* Bi12GeO20 (I23): r²SCAN ΔHf -1.36 eV per atom